Simulation summary

formula  system  functional  remark  Si-Cl distance in the transition state (breaking bond) [Å]  magnitude of the transition state's imaginary frequency (rigid slab) [cm-1]  net Bader charge on the adsorbate in the transition state [e]  zero-point correction to the forward barrier [eV]
SiCl4* dissociation to SiCl3* + Cl* over Si-precovered, Si-terminated tetragonal MoSi2(112) (16.9 adatoms/nm²)  slab cell with a surface area of 1.24 nm²  rev-vdW-DF2  the layer has a lower arrangement that the search missed; the surface itself rearranges; counts from the reactant's rearranged layer; DFT didn't follow the whole path  2.10  65  -0.20  -0.02
reaction SiCl4* → SiCl3* + Cl* on Si-terminated PtSi(011) (axes b < a < c) precovered with 17.7 Pt per nm²  slab cell with a surface area of 1.58 nm²  rev-vdW-DF2  the saddle is mainly another motion than the bond's breaking  2.10  75  0.07  -0.01